Calculated properties

| crystal | case | method | remark | relative enthalpy ΔH at 298 K (isolated reactants taken as zero) [kJ/mol] |
|---|---|---|---|---|
| reactant adduct in the vapor-phase protolysis step TiCl₄ + N₂H₄ → Ti(NH₂NH)Cl₃ + HCl | in the singlet electronic state | r²SCAN-D4//ωB97X-D3(BJ) | not checked against measurements | -73.5 |
| reactant complex of the gas-phase abstraction Ru(dmbd)(CO)3 + Cl → Ru(CH3C(CH2)C(CH2)CH2)(CO)3 + HCl | doublet; dmbd: 2,3-dimethylbutadiene | r²SCAN-D4//ωB97X-D3(BJ) | not checked against measurements | -144.4 |
| reactant complex of the gas-phase reaction CoCp(CO) + Si(OH)(OSiH3)3 → CoH(OSi(OSiH3)3)Cp(CO) | triplet; second reactant: a molecular model of a lone silanol; surface modeled: silica | ωB97M-V//ωB97X-D3(BJ) | not checked against measurements | -46.4 |
| prereaction complex for the addition MoO₂I₂(g) + HCHO(g) → Mo(HCOO)(OH)I₂(g) | in the singlet electronic state | PW6B95-D3(BJ)//ωB97X-D3(BJ) | not checked against measurements | -26.0 |